First-principles data

compound; symmetry; system; theory; remark; result
Ca4P2HI; R-3m; -; r²SCAN; -; average volume per atom 25.7 Å³ per atom
GaAl3AsSb3; P3m1; +1.2% strain applied along the [0001] axis; r²SCAN; without LO-TO splitting; top zone-centre optical mode 348 cm-1
In2S2BrI; Cm; -; LDA; -; bulk modulus B0 23 GPa
Be5Pd; F-43m; -; MACE-MPA-0 (machine-learned potential); -; formation enthalpy -0.32 eV per atom
HfAuCu; P4/nmm; -; PET-OMat-S (machine-learned potential); -; "polycrystalline shear modulus in the Voigt-Reuss-Hill approximation 35.02 GPa; VRH-averaged elastic modulus E 96.96 GPa; elastic stiffness constant C11 158.7 GPa; elastic stiffness constant C12 142.9 GPa; elastic stiffness constant C13 107.2 GPa; elastic stiffness constant C33 231.1 GPa"
CsYIn2Br6; R3; -; r2SCAN+SOC; -; formation enthalpy -1.67 eV per atom
ZnAl2SnN4; Pm; -; GGA-PBEsol; -; bulk modulus B0 171 GPa
Ba2LaSbO6; Fm-3m; on the lattice of Ba2YSbO6; DSH; -; calculated Eg (direct) 7.447 eV